Simulation summary

When CeCoO3 (Cmcm, #63) is calculated with r2SCAN+U, the electron m* (∥ a) is 12 m₀.

When Al2Ge2O7 (C2/m, #12) is calculated with DFT-r2SCAN, the m_e* (2° from [001]) is 0.33 m₀, the effective mass of conduction electrons along a direction inclined 2° to the reciprocal lattice vector a* is 0.39 m₀ and the b-axis electron effective mass is 0.40 m₀.

We ran DFT-r2SCAN on BaPaUO6 (P-31c, #163) and found that its m_e* (∥ ab) is 3.5 m₀ and its m_e* along c is 21 m₀.

When CaCeN2 (R-3m) is calculated with DFT-r2SCAN, the m_e* (∥ ab) is 14 m₀ and the m_e* along c is 5.1 m₀.

We ran DFT-r2SCAN on La2Cu2O2TeS (P4mm, #99) and found that its m_e* (∥ ab) is 0.45 m₀ and its m_e* along c is 3.7 m₀.

We ran r2SCAN+rVV10 on C14H11CrNO2 (P-1, #2) and found that its conduction-band effective mass at 6° from [101] is 5.1 m₀ and its conduction-band effective mass at 9° from [10−1] is 15 m₀.

We ran r2SCAN+rVV10 on NaLiPaSe3 (P21/m, #11) and found that its m_e* at 5° from a is 15 m₀ and its b-axis electron effective mass is 31 m₀.

When strontium dithionate (SrS2O6) (R3, #146) is calculated with r2SCAN+rVV10, the m_e* (∥ ab) is 0.64 m₀ and the m_e* along c is 4.6 m₀.

When SrSnS3 (Cmcm, #63) is calculated with DFT-r2SCAN, the electron m* (∥ a) is 0.16 m₀, the b-axis electron effective mass is 0.19 m₀ and the m_e* along c is 0.28 m₀.

When Zn2CoCl6 (C2/c) is calculated with r2SCAN+U+rVV10, the conduction-band effective mass at 26° from [101] is 39 m₀.

We ran DFT-r2SCAN on LaCuMgS3 (P21/m) and found that its m_e* at 5° from a is 0.40 m₀, its b-axis electron effective mass is 0.52 m₀ and its electron effective mass at 5° from the normal to the ab plane is 1.4 m₀.

When ordered Na0.5Li0.5PdF3 (R3, #146) is calculated with DFT-r2SCAN, the m_e* (∥ ab) is 6.5 m₀ and the m_e* along c is 3.2 m₀.

We ran DFT-r2SCAN on Ba2PbO3 (P-1, #2) and found that its conduction-band effective mass at 16° from [1−10] is 0.74 m₀, its conduction-band effective mass at 15° from [111] is 0.96 m₀ and its conduction-band effective mass at 8° from [01−1] is 2.1 m₀.

When C30H34 (P-1, #2) is calculated with r2SCAN+rVV10, the conduction-band effective mass at 10° from [1−10] is 1.4 m₀ and the m_e* at 31° from a is 2.5 m₀.

We ran r2SCAN+U on MgCr2Ge4O12 (C2, #5) and found that its m_e* at 4° from a is 1.1 m₀, its b-axis electron effective mass is 1.6 m₀ and its electron effective mass at 4° from the normal to the ab plane is 7.6 m₀.

We ran DFT-r2SCAN on SrCuScS3 (C2/m, #12) and found that its b-axis electron effective mass is 0.41 m₀, its m_e* (2° from [001]) is 0.44 m₀ and its effective mass of conduction electrons along a direction inclined 2° to the reciprocal lattice vector a* is 1.2 m₀.